DFT results

Formula, System, Functional, Average effective coordination number of Y, Average bond distance of Y to its bonded neighbors [Å], Average effective coordination number of Hf, Average bond distance of Hf to its bonded neighbors [Å], Average effective coordination number of Zr, Average bond distance of Zr to its bonded neighbors [Å]
"Y/H co-doped Hf0.5Zr0.5O2 (antipolar o-phase, Pbca, 6.25% Y on cation sites, 3.12% H on anion sites)", "stress-free, one quasi-random Hf15Zr15Y2O62H2 cell", r²SCAN+rVV10, 6.9, 2.253, 6.9, 2.132, 6.8, 2.148